Calculated properties

We ran r²SCAN on a normal Si–Si bond plus one extra F atom near the interface of SiO$_{2}$ with Si$_{0.75}$Ge$_{0.25}$(001) pseudomorphically strained to Si (1.5 Å into the Si0.75Ge0.25 from interface 1) (remark: one site in one model; the passivant doesn't stay bonded at the defect; the defect moves or rebonds away from this site; its depth differs with its charge; the same calculation in HSE06 missed its lab check) and found that its thermodynamic charge-state transition energy (0/-1) from the valence band top of Si$_{0.75}$Ge$_{0.25}$ is 0.45 eV.